Simulation summary

crystal	space group	system	theory	remark	result
Mg2RuH6	Fm-3m	(331) surface, ending in 2 H (out of MgH3) over MgH (out of MgH3) and Ru, from the bulk band edges	HSE06	-	VBM depth below vacuum 6.91 eV
tetragonal SrTiO3	I4/mcm	Nb on Ti's site	DD-RSH-CAM	further charges may be stable; By its imaginary polar vibration the perfect crystal would distort at 0 K, and these numbers are for the undistorted form	(+/0) defect level above the top of the valence band 4.31 eV; (+/0) defect level below the bottom of the conduction band 0.00 eV